When Hf1 Pt2 Se10 Zr2 in No. 12 is calculated with HSE06+D3, the mixing enthalpy with respect to C2/m Hf3Pt2Se10 and C2/m Zr3Pt2Se10 is 0.923 meV atom⁻¹.